First-principles data

Calculations on the (100) facet of InAl₄As₃Sb₂ in C2, monoclinic (4.7 Å film) with DFT-HSE06 yield an electron affinity of 4.65 eV.
Calculations on the (010) surface of RbAuSeS2 in C2/c (12.4 Å film) with DFT-r2SCAN yield an electron affinity of 2.59 eV.
Calculations on the (010) facet of pucherite (BiVO₄) (11.9 Å film) with DFT (LDA) yield an electron affinity of 5.21 eV.
With DFT-PBEsol, we obtain for the (11-20) facet of CsTlO₂ in R-3m, rhombohedral (3.5 Å film) an electron affinity of 2.60 eV.